DFT results

Crystal & System & Theory & Remark & Result \\
\hline
bare tetragonal W$_{2}$N(001), of the β-Mo$_{2}$N type & ordered monolayer of the amine C4H11N (R-NH2 → RNH2*, R = butyl), surface density 5.46 molecules per nm², 1 in each cell & r²SCAN+rVV10 on rev-vdW-DF2 geometries & not checked against measurements; the uncoated surface has a lower, rebuilt form & grafting energy per molecule from the vapour onto the ungrafted surface (favourable when negative) -1.64 eV \\
reduced-density amorphous InGaZnO$_{4}$ (ρ = 5.24 g cm⁻³) & H atom (neighbours Zn at 1.56 Å (which has 2 O), Zn at 1.99 Å (4 O); nearest O at 2.50 and 2.64 Å) at an O vacancy with one H 2.5 Å away (charge 0; as H on metal; the missing O was bonded to 1 Ga and 2 Zn; the metals nearest to the vacant site are Ga at 1.7 Å, Zn at 1.8 Å, Zn at 2.2 Å, Ga at 3.5 Å and Zn at 3.6 Å) & DFT-r2SCAN & a learned potential made the glass; this form is never the stable one in HSE06 & atomic s spin population ρ$_{s}$ in the PAW sphere 0.019 electrons \\
O-deficient orthorhombic Pca2_1 HfO$_{2}$ with uncompensated vacancies on 3.12% of the O sites & (001) orientation, -2% equibiaxial strain, Hf$_{32}$O$_{62}$ simulation cell, homogeneous P reversal via polar/spacer layer role exchange & r²SCAN+rVV10 & not checked against measurements & ferroelectric switching energy barrier 83.1 meV per formula unit; energy of the polarization-reversed state with respect to the starting state, for a fixed dopant arrangement 11.1 meV per formula unit; switched charge density along c divided by two (P$_{s}$) 60.5 μC/cm² \\
SiH3SiH2SiH2 adsorbed on Si-terminated PtSi(011) (axes b < a < c) precovered with 15.8 Si per nm² & 1.58 nm² cell & rev-vdW-DF2 & the surface itself rearranges; the layer rearranges into a lower form than its reference; the search may have missed a lower arrangement of the layer & minimum Si(ads)-Si(surf) bond distance 2.35 Å; d$_{max}$(Si-H) within the adsorbate 1.50 Å; maximum Si–Si bond distance in the adsorbate 2.36 Å \\